PET-MAD-S 1.6 (machine-learned potential) predicts that SnW3Se5Te3 [Pm, #6] (remark: doubtful: it includes the strain energy of another functional's geometry) has a formation energy from the elements of -0.2 eV/atom.
AM05 predicts that a sheet of ZrVP2Cl2 (on the lattice of ZrVAs2Cl2) has a mean density of states in a window of roughly ±0.2 eV centred on EF of 0.641 states/eV per atom, an electron spin polarization in an energy window around EF of 72.80 % and a maximum atom-resolved spin moment of 0.850 Bohr magnetons.
r2SCAN gives NiCo2V3Si3 [P3m1, #156] (remark: doubtful: the run may have ended in a false, metastable or unconverged electronic or spin state) a magnetic moment per atom of 0.1 μ_B/atom.
PBE predicts that Sr2ZrVO6 [P4/mmm] has a cell parameter a of 5.670 angstrom, a length of lattice vector c of 4.056 angstrom, a ρ of 5.265 g/cm3, a ⟨dNN⟩ of 2.138 angstrom, a shortest center-to-vertex distance in the Sr coordination polyhedron of 2.835 angstrom and a longest Sr bond length in the first coordination shell of 2.853 angstrom.
PBE predicts that ZnCoNiSi [F-43m, #216] (under an applied pressure of 6 GPa) has a mean atomic volume of 11 Å3/atom.
HSE06 predicts that ordered Sr0.5Ca0.5Zr0.5Ti0.5O3 [P-42c, #112] has a computed band gap of 4.4 eV.
CHGNet 0.3.0 (machine-learned potential) predicts that Zn2SSe [P-4m2] has a mean atomic volume of 22 Å3/atom.
PBEsol gives IrNi7Si8 [Cm] (at 2 GPa) a longest Si bond length in the first coordination shell of 2.703 angstrom and a change in cell volume of -1.018 %.
PBE gives Nb2WMo3 [Cmm2] (-1% biaxial strain in the (001) plane) a mean density of states in a window of roughly ±0.2 eV centred on EF of 0.532 states/eV per atom, a ΔE vs. the undeformed cell of 4.047 meV atom⁻¹ and a mean in-plane stress σ∥ (positive = tensile) of -3.665 GPa.
PBE predicts that Mo2CoS4 [C2/m] has a shortest center-to-vertex distance in the Mo coordination polyhedron of 2.367 angstrom and a longest Mo bond length in the first coordination shell of 2.980 angstrom.
LDA gives Mn3GeC [Pm-3m, #221] a mean density of states in a window of roughly ±0.2 eV centred on EF of 0.656 states/eV per atom, an electron spin polarization in an energy window around EF of -36.81 % and a maximum atom-resolved spin moment of 1.103 Bohr magnetons.
LDA gives Fe6CuSn4 [R-3m] (at 20 GPa) a magnetic moment per atom of 0.9 μ_B/atom.
PET-OMat-S (machine-learned potential) gives MnP-type FeP [Pnma, #62] (+1.5% biaxial strain parallel to (001)) a ΔE vs. the undeformed cell of 6.001 meV atom⁻¹ and a mean in-plane stress σ∥ (positive = tensile) of 5.468 GPa.
PBE gives YLa5O9 [P3m1, #156] a mean atomic volume of 16 Å3/atom.
GW (G0W0@PBE) predicts that InAlPAs [P3m1] has a computed minimum direct band gap of 1.101 eV.
GFN1-xTB (tight binding) predicts that Mo2WTaSe8 [Pmm2, #25] has a mean atomic volume of 19 Å3/atom.